At the DFT-r2SCAN level, gallium dissolved at low concentration in Y₈Si₁₁ (Imm2) (remark: it replaces Si) shows an enthalpy of solution at saturation of 0.07 eV and a volume change of 2.3 Å³ per solute atom. According to DFT-r2SCAN, a (001)-oriented surface of perovskite SrHfS₃ (2 S termination above S, from the bulk band edges) has an ionization potential (IP) of 6.16 eV. According to DFT-HSE06, Se on As's site in MgAs2 (I4122) has a transition level ε(+/0) measured from the VBM of 1.36 eV, a transition level ε(+/0) measured down from the CBM of 0.13 eV, a transition level ε(0/-) measured from the VBM of 1.45 eV and a transition level ε(0/-) measured down from the CBM of 0.04 eV. According to DFT-r2SCAN, a (011)-oriented surface of BaMn₃(PO₄)₃ (Imma) (a half-occupied layer of MnO₄ termination above 2 Mn) has a mean tensile surface stress (τ11 + τ22)/2 of -0.5 N/m. According to DFT-r2SCAN, gallium dissolved at low concentration in YMgAg (P-62m) (remark: it replaces Ag; with a chemical potential of -0.63 eV for the replaced atom) has an enthalpy of solution from the pure element of -1.55 eV. At the r2SCAN+rVV10 level, the point defect Va_Ag⁰ in Ag₂SnTeS₂ (Imm2) (silver-rich environment) shows a defect formation energy (no ionic relaxation) of 0.91 eV. At the r2SCAN with HSE06 band edges level, the point defect Pt_Si in beta-Si₃N₄ (optimal growth conditions for forming the defect) shows a formation energy with the Fermi level at midgap of 7.14 eV. At the DFT-r2SCAN level, a statistically disordered mixed crystal of TiₓV₁₋ₓAu₄ (x = 0.25) (I4/m) shows a ΔEf of -0.14 eV atom⁻¹. According to DFT-r2SCAN, a (10-10)-oriented surface of TaWIr₆ (P-6m2) (2 Ir termination above WIr) has a workfunction of 5.11 eV. At the r2SCAN+rVV10 with HSE06 band edges level, the point defect Asᵢ in SbAs₃Se₆ (P2₁/m) (remark: further charges may be stable) shows a zero-phonon line for hole capture in charge state +2 of 0.69 eV, a Franck–Condon shift for hole capture at charge +2 of 0.50 eV, a mean phonon energy Eph for capture of a hole by the +2 charge state of 11 meV, a Huang–Rhys factor (lower bound) for hole capture in the +2 charge state of 45.8 and a ΔEb (classical, nonradiative hole capture, q = +2) of 0.02 eV. At the DFT-HSE06 level, the point defect O_P in Sr₃In₂P₄ (Pnnm) (on the 4g position, fractional coordinates 0.24, 0.57, 0) shows a transition level ε(+/0) measured from the VBM of 0.99 eV, a transition level ε(+/0) measured down from the CBM of 0.34 eV, a transition level ε(0/-) measured from the VBM of 1.04 eV and a transition level ε(0/-) measured down from the CBM of 0.29 eV. According to r2SCAN+rVV10, a (11-20)-oriented surface of ordered CdTe₀.₂Se₀.₈ (P3m1) (Cd₅TeSe₄ termination above Cd₅TeSe₄, from the bulk band edges) has an ionization potential (IP) of 5.31 eV.